compound; space group; method; result
MgHg3Te4; P3m1; r²SCAN; "density 6.719 g/cc; avg. NN distance rNN 2.830 Å; lattice parameter a 4.629 Å; c 15.14 Å; ⟨d⟩ from the Hg site to its 4 NNs 2.845 Å"
Zr2FeZn3; R-3m; PBEsol; "average DOS within approximately ±0.4 eV of the Fermi level 0.921 states/eV per atom; maximum site-projected spin moment 1.729 μB"